Calculated properties

| compound | symmetry | theory | result |
|---|---|---|---|
| CN2S2F2 | Fmm2, No. 42 | r2SCAN+D4 | theoretical density 2.16 g/cm^3; energy above the convex hull of competing phases 388 meV per atom |
| LiLa3Se5 | P63/mcm, No. 193 | r2SCAN | formation energy -2.16 eV per atom |
| YbAu2 | I4/mmm, No. 139 | PBE | theoretical density 14.62 g/cm^3; energy above the convex hull of competing phases -24 meV per atom; energy of cohesion 3.33 eV per atom; N(EF) 1.19 per eV per atom |
| rubidium lead trichloride | R3c, No. 161 | r2SCAN+rVV10 | average volume per atom 33.4 Å³ per atom |
| CsLa2I4Br | I4/mcm | HSE06+D3 | net magnetization 0.00 μ_B/atom |
| Th5B2C2 | P2/m, No. 10 | r2SCAN | theoretical density 10.54 g/cm^3; energy above the convex hull of competing phases 16 meV per atom; energy of cohesion 6.74 eV per atom; N(EF) 0.67 per eV per atom |
| sulphur dichloride | P212121, No. 19 | r2SCAN+D4 | calculated band gap 2.28 eV |
| AgMn3O6 | P2/m, No. 10 | r2SCAN+U | calculated smallest direct gap 1.51 eV |